Simulation summary

formula; symmetry; case; theory; substitution energy E_sub [eV]
rhombohedral TiZr4Hf3N8; R-3m; oxygen incorporated on the nitrogen sublattice (next to 3 Hf and 3 Zr), 1 in 16; SevenNet-0 (machine-learned potential); -1.1